Calculations on an O atom (neighbours Ga at 1.83 Å (which has 4 O), Ga at 1.87 Å (4 O), Zn at 2.04 Å (5 O); 2.43 Å from the defect) at interstitial H (charge -1; as H on metal; nearest metals Ga at 1.5 Å, Zn at 2.2 Å, Ga at 2.7 Å, Ga at 3.0 Å and Ga at 3.3 Å) in amorphous Ga-Zn mixed oxide with a molar Ga-to-Zn ratio of 5:1 with r²SCAN ΔSCF (remark: not checked against measurements; a learned potential made the glass; usually not the lowest form at this charge; includes a lasting rearrangement of the glass; without the cell's charged background, about 0.2 eV higher per unit of positive charge) yield a ΔE_B(O 1s) with respect to the pristine-film O average of -0.21 eV.